Simulation summary

Task: estimate the rVV10 result for Pt2S3Te (space group P3m1) (remark: without LO-TO splitting).
Answer: highest zone-center phonon 304 cm⁻¹

Task: estimate the DFT-PBEsol result for In2Ga3P2As3 (space group Imm2, #44) (biaxial ε_∥ = +2%, (001) plane).
Answer: energy relative to the unstrained cell 5.749 meV/atom and mean in-plane stress, positive in tension 1.898 GPa

Q: What does DFT-r2SCAN give for Nb3VW2 (space group P3m1, #156)?
A: The density of states within about 0.4 eV of the Fermi level is 0.994 states/eV per atom, the highest zone-centre vibration of the computed cell is 262.9 cm⁻¹ and the energy of mixing from V2W and Nb2W in the P-3m1 structure is 29.50 meV/atom.

Task: estimate the r2SCAN-L result for Al3N2P (space group P3m1, #156) ([0001], [11-20] shear strain component = +3%).
Answer: density of states within about 0.4 eV of the Fermi level 0.036 states/eV per atom, energy relative to the unstrained cell 2.446 meV/atom and shear stress 2.042 GPa

Task: estimate the PET-MAD-S 1.6 (machine-learned potential) result for Ca2FeCo3Si2P2 (space group C2, #5) (+2.4% equibiaxial strain in (001), other strain components zero).
Answer: energy relative to the unstrained cell 12.81 meV/atom and mean in-plane stress, positive in tension 5.607 GPa

Task: estimate the DFT-r2SCAN result for Na3InI3Cl3 (space group P1, #1) (remark: doubtful).
Answer: hole mass (harmonic mean over directions) 1.192 m_e

Task: estimate the DFT-r2SCAN result for BaCaMgTe3 (space group Cmcm, #63).
Answer: static dielectric constant 12

Q: What does DFT-PBEsol give for VRu3 (space group Pmm2, #25) (remark: without LO-TO splitting)?
A: The highest zone-center phonon is 233 cm⁻¹.